Simulation summary

compound; space group; method; remark; magnetic moment per atom [μ_B/atom]
CaGaCl₃; No. 148; vdW-DF3-opt2; -; 0.00
TlPaO₃; No. 221; r²SCAN; -; 0.00
TeSe₂; No. 166; optB86b-vdW; -; 0.00
NiCoTi₂O₆; No. 146; r2SCAN+U; -; 0.00
AlNbV₂O₉; No. 12; r²SCAN; -; 0.00
Si(CN₂)₂; No. 118; r2SCAN+rVV10; -; 0.00
GaF₂; No. 7; r2SCAN+D4; -; 0.00
TiTc₂Al; No. 225; r²SCAN; -; 0.00
YFe2B2; I4/mmm; r²SCAN; the magnetic order is undecided; 0.59
KHf₃Bi₅; No. 191; r2SCAN+rVV10; -; 0.00
TlPb₂Ta₃O₁₀; No. 63; r²SCAN; -; 0.00
KGeI₃; No. 33; r2SCAN+rVV10; -; 0.00
Na₃Pd₄As₄; No. 47; r²SCAN; -; 0.00
KAuTe₂; No. 12; r2SCAN+rVV10; -; 0.00
KOH; No. 36; r2SCAN+rVV10; -; 0.00
Al(TeO₃)F; No. 143; r²SCAN; -; 0.00